Computed values

SnCo2Ti(1 1 0) in No. 123, 6.5 Å film
functional: DFT (LDA)
remark: doubtful: it includes the strain energy of another functional's geometry
surface energy σ: 1.42 J/m^2

TlTaSe3 in Pnma, (010) surface, 5.4 Å film
functional: DFT-HSE06
surface energy σ: 0.26 J/m^2

MoZnN2(11-20) in No. 186, 7.2 Å film
functional: DFT-HSE06
remark: doubtful: it includes the strain energy of another functional's geometry
surface energy σ: 2.64 J/m^2

Al3CuCa2(10-10) in No. 194, 9.7 Å film
functional: DFT-r2SCAN
surface energy σ: 0.89 J/m^2

Zn3Cd2STe4(11-20) in No. 160, 6.5 Å film
functional: PET-OMAD-S (machine-learned potential)
surface energy σ: 0.23 J/m^2

PtAu in P63/mmc, (10-10) surface, 14.5 Å film
functional: EAM (force field)
surface energy σ: 1.40 J/m^2

GaZnNO(0 1 0) in No. 26, 16.7 Å film
functional: SevenNet-0 (machine-learned potential)
surface energy σ: 1.16 J/m^2

full-Heusler AuBa2Sb(1 1 0), 8.6 Å film
functional: SevenNet-0 (machine-learned potential)
surface energy σ: 0.33 J/m^2

AlTiN(1 0 0) in No. 119, 4.2 Å film
functional: DFT-r2SCAN
surface energy σ: 1.19 J/m^2

BaScAu in P4/nmm, (100) surface, 7.2 Å film
functional: HSE12s+SOC
remark: doubtful: it includes the strain energy of another functional's geometry
surface energy σ: 0.72 J/m^2

NiPd5(10-10) in No. 155, 4.0 Å film
functional: DFT-HSE06
remark: doubtful: it includes the strain energy of another functional's geometry
surface energy σ: 1.34 J/m^2

Sr2IrGa2 in C2/m, (010) surface, 8.7 Å film
functional: PET-OMat-S (machine-learned potential)
surface energy σ: 0.65 J/m^2